Calculated properties

| Formula | Space group | observed | Functional | Result |
|---|---|---|---|---|
| NaAsTe2 | Cc | - | at 0 K, r²SCAN+rVV10 | largest component of the clamped Pockels tensor 32.10 pm/V; largest product of refractive index cubed and clamped Pockels coefficient 1219.7 pm/V; best-direction ratio of clamped n³r to the dielectric constant along the field 85.93 pm/V |
| SrNbVO6 | Cm | - | r2SCAN | highest zone-centre vibrational wavenumber excluding the longitudinal-optical (LO) shift 902 cm^-1 |
| Na2LiGaF6 | R3 | - | r2SCAN | ρ_calc 3.56 g cm⁻³; E_compound − E_competing phases 11 meV/atom; cohesive energy 4.23 eV/atom |
| HfTc2Al | Fm-3m | - | PBEsol | electron-phonon-coupling-weighted log-average phonon energy 13.9 meV; clean-limit London penetration depth 47 nm; superconducting coherence length in the clean limit 47 nm; relative spread of the superconducting gap Δk across the Fermi surface 35 %; λ × mean-squared phonon energy 223 meV² |
| CaMnPH | P4/nmm | - | r2SCAN | cell volume per atom 15.8 Å^3/atom |
| Pd2Sb | I4/mmm | - | r2SCAN | cell volume per atom 17.9 Å^3/atom |
| alpha-CrO(OH) | R3m | CrO(OH) (phase not stated): optical gap 3.0 eV (n-type inner layer of passive film on Cr, pH 8.5 buffer, photocurrent spectroscopy) | HSE06+D3 | theoretical Eg 4.86 eV |
| Cs2HfO3 | Cmcm | - | r²SCAN+rVV10 | min. optical phonon freq. (Γ point) 49 cm^-1; frequency of the highest optical mode at the Γ point (LO–TO splitting included) 727 cm^-1 |
| Li9Al4Sn5 | P-3m1 | - | r2SCAN | total magnetic moment per atom 0.00 μ_B/atom |
| K3NbWO7 | Cmc21 | - | r2SCAN | clamped-ion permittivity ε∞ computed with the r2SCAN functional 4.10 |
| CaN2 | Pa-3 | - | r2SCAN | site magnetic moment (max.) 0.35 μ_B; μ0M 0.00 T; energy by which FM order is favored over the best competing order -29 meV per magnetic atom |
| BaSnF4 | P4/nmm | - | rev-vdW-DF2 | ΔEf -3.23 eV/atom |